With DFT-HSE06, we obtain for a P atom occupying a Te lattice site (site 1 of 2) in triclinic As2 Sc6 Se1 Te3 in No. 2 (sublattice concentration 1/9) a substitution energy of -0.84 eV.
Calculations on Cu substituting for In in corundum-type In2O3 in R-3c (1 in 12) with AM05 (remark: doubtful: it includes the strain energy of another functional's geometry) yield a substitution energy of 4.00 eV.
Calculations on Cu substituting for Ga in GaAl5 in P-6m2 (1 in 4) with MS-B86bl (remark: doubtful: it includes the strain energy of another functional's geometry) yield a substitution energy of 0.06 eV.
With DFT-PBEsol, we obtain for a Ga atom occupying a Si lattice site (site 5 of 5) in monoclinic C8 Si5 W3 in No. 8 (sublattice concentration 1/10) a substitution energy of 1.48 eV.
With vdW-DF-C09, we obtain for Si substituting for Ge (site 2 of 3) in Y2AgNi3Ge4 in C222 (1 in 12) (remark: doubtful: it includes the strain energy of another functional's geometry) a substitution energy of -0.43 eV.
Calculations on a Co atom occupying a Ni lattice site (site 2 of 6) in trigonal Au2 Cu2 In5 Ni6 in No. 156 (sublattice concentration 1/18) with SevenNet-0 (machine-learned potential) yield a substitution energy of 0.58 eV.
With SevenNet-0 (machine-learned potential), we obtain for a W atom occupying a Nb lattice site in trigonal niobium digermanide (NbGe₂) in No. 153 (sublattice concentration 1/9) a substitution energy of 1.08 eV.
With r2SCAN+rVV10, we obtain for a S atom occupying a N lattice site (site 3 of 4) in monoclinic Hf6 N7 Zr1 in No. 12 (sublattice concentration 1/21) (remark: doubtful: it includes the strain energy of another functional's geometry) a substitution energy of 2.63 eV.